Calculated properties

According to PBEsol on r2SCAN geometries, Si at an W site in a-WSi<sub>2</sub> (site-averaged) (remark: not checked against measurements; a learned potential made the glass; the glass settled further at some sites; sites were chosen for an easy hop of the host's atom) has an E<sub>m</sub> into a neighbouring V_W of 0.95 eV. At the PBEsol on r2SCAN geometries level, Ir at an W site in a-WN (site-averaged) (remark: not checked against measurements; a learned potential made the glass; sites were chosen for an easy hop of the host's atom) shows an E<sub>m</sub> into a neighbouring V_W of 0.98 eV. According to DFT-r2SCAN, Pd at an W site in a-W<sub>2</sub>N (site-averaged) (remark: not checked against measurements; a learned potential made the glass; some hops end in hardly any well; sites were chosen for an easy hop of the host's atom) has an E<sub>m</sub> into a neighbouring V_W of 0.98 eV and a vacancy-hop activation energy relative to W self-diffusion (migration barrier difference minus binding energy) of -0.71 eV. According to DFT-r2SCAN, Hf at an W site in a-W<sub>2</sub>N (site-averaged) (remark: not checked against measurements; a learned potential made the glass; some hops don't start from their lowest state; sites were chosen for an easy hop of the host's atom) has an E<sub>m</sub> into a neighbouring V_W of 0.78 eV.